Calculated properties

When Cd on Al's site in α-Al2O3 (R-3c) (charge -1) is calculated with r²SCAN (remark: such values missed their lab check, which had only other elements), the initial-state Al 2p core-level binding-energy shift relative to the perfect crystal (single atom 2.9 Å from the defect center, lower value of the 2 inequivalent sites at that distance) is -0.61 eV, the mean Al 2p BE shift vs. defect-free bulk in the initial-state approximation (3 atoms 2.9 Å from the defect centre, higher-valued of 2 groups at this distance) is -0.44 eV and the initial-state Al 2p core-level binding-energy shift relative to the perfect crystal, averaged over 3 atoms 3.1 Å from the defect center is -0.44 eV.
We ran r²SCAN on As replacing N in wurtzite aluminum nitride (q = 0) (remark: such values missed their lab check, which had only other elements) and found that its initial-state Al 2p core-level binding-energy shift relative to the perfect crystal, averaged over 3 atoms 2.2 Å from the defect center is -0.23 eV, its initial-state ΔBE(Al 2p) vs. defect-free crystal (single atom at r = 2.3 Å from defect center) is -0.05 eV and its initial-state ΔBE(Al 2p) vs. defect-free crystal (single atom at r = 3.1 Å from defect center) is 0.34 eV.